## ligand detachment step from RuO(hfac)* to RuO* + hfac* at the Ru(0001) surface, hfac: hexafluoroacetylacetonate
rev-vdW-DF2 results
transition-state Ru–O bond length for the bond being broken: 2.70 Å
magnitude of the imaginary vibrational wavenumber at the saddle point, slab kept rigid: 68 cm⁻¹
net charge on the adsorbate at the saddle point (Bader partitioning): -1.75 e
ΔZPE‡ (forward): -0.01 eV

## reaction Ru(CH3C(O)CC(CH3)O)(acac)* → Ru(acac)* + CH3C(O)CC(CH3)O* on Ru/Si-terminated CsCl-type RuSi(110), acac: acetylacetonate
rev-vdW-DF2 results
remark: the saddle has no imaginary mode on a rigid slab
transition-state Ru–O bond length for the bond being broken: 2.38 Å
net charge on the adsorbate at the saddle point (Bader partitioning): -1.85 e
ΔZPE‡ (forward): -0.02 eV

## the reaction Ru(CH3C(O)CC(CH3)O)(acac)(CO)2* → Ru(acac)(CO)2* + CH3C(O)CC(CH3)O* on Al-terminated RuAl(100), acac: acetylacetonate
rev-vdW-DF2 results
remark: the barrier may be too low, as DFT didn't follow the whole path
transition-state Ru–O bond length for the bond being broken: 3.41 Å
magnitude of the imaginary vibrational wavenumber at the saddle point, slab kept rigid: 50 cm⁻¹
net charge on the adsorbate at the saddle point (Bader partitioning): -4.24 e
ΔZPE‡ (forward): -0.04 eV